First-principles data

Compound & Space group & Method & Shear modulus G [GPa] & Tensile modulus [GPa] \\
\hline
Rb$_5$V$_3$O$_{10}$ & P4$_1$2$_1$2, no. 92 & r²SCAN+U & 15 & 38 \\
Sr$_7$Cu$_8$PdO$_{16}$ & C2/m, no. 12 & r²SCAN+U & 68 & 173 \\
LiVO3 & P21/c & r²SCAN+rVV10 & 25 & 65 \\
CaCo2O4 & I41/a & r²SCAN+U & 51 & 135 \\
LiHf$_2$Re & Fm-3m, no. 225 & r²SCAN & 44 & 121 \\
Ge$_2$Sb$_2$S$_5$ & P-3m1, no. 164 & r²SCAN+rVV10 & 19 & 47 \\
MgCr2F12 & R-3 & r²SCAN+rVV10 & 17 & 41 \\
Cr$_4$SiS$_8$ & F-43m, no. 216 & r²SCAN & 38 & 96 \\
Ca$_5$Cu$_2$N$_4$ & P4/ncc, no. 130 & r²SCAN & 35 & 90 \\
CaV$_2$O$_4$ & Fddd, no. 70 & r²SCAN+U & 31 & 85 \\
FeCo$_8$ & I4/mmm, no. 139 & r²SCAN & 82 & 216 \\
Ti$_3$CuO & Cmcm, no. 63 & GGA-PBEsol & 89 & 228 \\